- ordered WS0.5Se0.5Te [#156], neutral Te vacancy (VTe) (site 2 of 2), supercell size: 24 atoms, reference: pure elements: MACE-MPA-0 (machine-learned potential) (remark: doubtful: it includes the strain energy of another functional's geometry) defect formation energy 1.25 eV
- Ti4C3N [R-3m], neutral Ti vacancy (next to 3 C and 3 N), 32-atom cell, from the pure elements: r²SCAN (remark: doubtful: it includes the strain energy of another functional's geometry) defect formation energy 6.99 eV
- ordered W0.5Mo0.5Si2 [#65], neutral Si vacancy (VSi) (next to 2 Mo, 5 Si and 3 W), supercell size: 36 atoms, reference: pure elements: PET-OMAD-S (machine-learned potential) defect formation energy 2.23 eV
- CdAlInTe4 [I-4], neutral Al-on-In antisite, 35-atom cell, from the pure elements: rSCAN (remark: doubtful: it includes the strain energy of another functional's geometry) defect formation energy -0.25 eV
- CsBr [I4/mmm], neutral Br interstitial, under -1.5% of biaxial strain in the (001) plane, 32-atom cell, Br-rich: MACE-MPA-0+D3(BJ) (machine-learned potential) defect formation energy -0.31 eV
- ordered Ge0.875Si0.125 [#12], neutral Si-on-Ge antisite (SiGe) (site 5 of 5), 32-atom simulation cell, Ge-rich chemical potentials: PBEsol defect formation energy -0.05 eV
- Si2GeSn [Pmm2], neutral Si-on-Ge antisite, 32-atom cell, from the pure elements: LDA defect formation energy 0.08 eV
- GeSe2 [#164], neutral Se vacancy (VSe), 27-atom simulation cell, Se-rich chemical potentials: SevenNet-0 (machine-learned potential) (remark: doubtful: it includes the strain energy of another functional's geometry) defect formation energy 0.21 eV
- ordered Mg0.25Cd0.75O [#215], neutral H at an interstitial site (H_i), supercell size: 32 atoms, reference: pure elements: PBEsol (remark: doubtful) defect formation energy -0.24 eV
- MnP-type PdSi [#62], neutral Pd vacancy (VPd), 32-atom simulation cell, Pd-rich chemical potentials: SevenNet-l3i5 (machine-learned potential) defect formation energy 2.02 eV
- Al6C3N2 [#166], neutral C-on-Al antisite (CAl) (next to 1 C and 3 N), supercell size: 33 atoms, reference: pure elements: PBE+D3(BJ) (remark: doubtful: it includes the strain energy of another functional's geometry) defect formation energy 5.41 eV
- Li [#166], neutral monovacancy (VLi), in-plane strain: +2% biaxial, plane: (111), cell size: 36 atoms, μ_i = μ_i(pure element): PBEsol defect formation energy 0.64 eV; vs lab value: Li (bcc, Im-3m): vacancy formation energy = 0.48 eV
- CdInO4Sc [#160], neutral In vacancy (VIn), supercell size: 28 atoms, reference: pure elements: PW91 (remark: doubtful: it includes the strain energy of another functional's geometry) defect formation energy 8.28 eV
- InGaAlN3 [Imm2], neutral In vacancy, 30-atom cell, from the pure elements: PBEsol defect formation energy 5.85 eV
- NbSi4Ti [#22], neutral Ti-on-Nb antisite (TiNb), supercell size: 36 atoms, reference: pure elements: PBE (remark: doubtful: it includes the strain energy of another functional's geometry) defect formation energy -0.10 eV
- ordered Sc0.75In0.25N [#166], neutral N vacancy (VN) (next to 6 Sc), supercell size: 32 atoms, reference: pure elements: PBEsol defect formation energy 3.94 eV
- 4H-Ge, neutral monovacancy (VGe) (site 1 of 2), supercell size: 72 atoms, reference: pure elements: r²SCAN+rVV10 (remark: doubtful: it includes the strain energy of another functional's geometry) defect formation energy 2.55 eV
- AlBN2 [Pmc21], neutral H interstitial, 64-atom cell, from the pure elements: MACE-MPA-0 (machine-learned potential) defect formation energy 1.58 eV
- Al2Se3 [#9], neutral Al vacancy (VAl) (site 2 of 2), 30-atom simulation cell, Se-rich chemical potentials: r²SCAN defect formation energy 1.85 eV
- MnS [R-3m], neutral S vacancy, 28-atom cell, Mn-rich: r²SCAN (remark: doubtful: it includes the strain energy of another functional's geometry) defect formation energy 1.63 eV
- ordered Sn0.125Si0.375Ge0.5 [#25], neutral Ge vacancy (VGe) (next to 2 Si and 2 Sn), supercell size: 32 atoms, reference: pure elements: PET-OMAD-S (machine-learned potential) defect formation energy 1.62 eV
- AsNb4P5Ta2 [#8], neutral interstitial As (As_i), supercell size: 36 atoms, reference: pure elements: r²SCAN (remark: doubtful) defect formation energy 4.80 eV
- AlN4Ti3 [#215], neutral Ti-on-Al antisite (TiAl), supercell size: 32 atoms, reference: pure elements: PBEsol defect formation energy -1.58 eV
- Al2GaP2Sb [#156], neutral Ga vacancy (VGa), supercell size: 24 atoms, reference: pure elements: MACE-MPA-0 (machine-learned potential) defect formation energy 2.87 eV